DFT results

With v2-sregTM, we obtain for As2La3Sb (Immm) an electronic DOS in a window of about ±0.4 eV centered on the Fermi energy of 0.149 states/eV per atom. Calculations on H6IrY (R-3m) with PBEsol yield a lowest zone-center optical phonon frequency (negative if imaginary) of 63.16 cm⁻¹.